- amorphous In-Zn mixed oxide with a molar In-to-Zn ratio of 2:1, O atom (bonded to 4 In; 2.81 Å from the defect) at an O vacancy (charge 0; the missing O was bonded to 3 In; nearest metals In at 1.3 Å, In at 1.7 Å, In at 3.4 Å, Zn at 3.5 Å and In at 3.5 Å): r²SCAN (remark: such values missed their lab check; a learned potential made the glass; the structure isn't a minimum in HSE06; it may ionize in a larger cell; includes a lasting rearrangement of the glass) NQCC C_Q for ¹⁷O 2.91 MHz, quadrupolar asymmetry 0.40
- amorphous Ga-Zn mixed oxide with a molar Ga-to-Zn ratio of 2:1, O atom (bonded to 2 Ga and 1 Zn at 1.83 to 1.95 Å) (the 2nd highest in coupling of 4 such), pristine structure from quench run 6: r2SCAN with semicore states (remark: such values missed their lab check; a learned potential made the glass) NQCC C_Q for ¹⁷O 5.44 MHz
- amorphous In-Ga mixed oxide with a molar In-to-Ga ratio of 1:5, O atom (bonded to 2 In and 2 Ga; 3.48 Å from the defect) at interstitial H (charge -1; as a hydroxyl; nearest metals Ga at 2.2 Å, Ga at 2.3 Å, Ga at 2.3 Å, Ga at 2.6 Å and Ga at 2.7 Å): r²SCAN (remark: such values missed their lab check; a learned potential made the glass; metals trap two of the electrons, and in HSE06 such forms are almost never as stable as charge +1; includes a lasting rearrangement of the glass) NQCC C_Q for ¹⁷O 1.27 MHz, quadrupolar asymmetry 0.68
- amorphous In-Ga mixed oxide with a molar In-to-Ga ratio of 1:1, O atom (bonded to 2 In and 1 Ga; 3.47 Å from the defect) at interstitial H (charge -1; as a hydroxyl; nearest metals Ga at 2.3 Å, In at 2.6 Å, In at 2.7 Å, Ga at 2.7 Å and Ga at 2.7 Å): LAK on r2SCAN geometries (remark: such values missed their lab check; a learned potential made the glass; metals trap two of the electrons, and in HSE06 such forms are almost never as stable as charge +1; includes a lasting rearrangement of the glass) NQCC C_Q for ¹⁷O 2.73 MHz
- amorphous Ga2O3, O atom (bonded to 3 Ga at 1.88 to 1.96 Å), defect-free, quenched sample 7: r2SCAN with semicore states (remark: such values missed their lab check; a learned potential made the glass) NQCC C_Q for ¹⁷O 4.45 MHz
- amorphous In-Zn oxide (In:Zn = 1:3), O atom (bonded to 4 Zn; 3.24 Å from the defect) at an O vacancy with one H 2.4 Å away (charge -1; as H on metal; the missing O was bonded to 1 In and 3 Zn; the metals nearest to the vacant site are In at 1.7 Å, Zn at 1.8 Å, Zn at 2.0 Å, Zn at 2.3 Å and In at 3.3 Å): r²SCAN (remark: such values missed their lab check; a learned potential made the glass; it may ionize in a larger cell; metals trap two of the electrons, and in HSE06 such forms are almost never as stable as charge +1) NQCC C_Q for ¹⁷O 2.10 MHz, quadrupolar asymmetry 0.75
- a-In–Ga–Zn–O with cation ratio In:Ga:Zn = 2:3:1, O atom (bonded to 2 In and 1 Ga at 1.82 to 2.21 Å), pristine structure from quench run 6: LAK on r2SCAN geometries (remark: such values missed their lab check; a learned potential made the glass) NQCC C_Q for ¹⁷O 4.99 MHz
- a-In–Ga–Zn–O with cation ratio In:Ga:Zn = 1:4:1, O atom (bonded to 3 Ga; 3.27 Å from the defect) at interstitial H (charge -1; as a hydroxyl; nearest metals Ga at 2.4 Å, Ga at 2.4 Å, Ga at 2.5 Å, In at 2.6 Å and Ga at 2.8 Å): r²SCAN (remark: such values missed their lab check; a learned potential made the glass; metals trap two of the electrons, and in HSE06 such forms are almost never as stable as charge +1; includes a lasting rearrangement of the glass) NQCC C_Q for ¹⁷O 6.43 MHz, quadrupolar asymmetry 0.22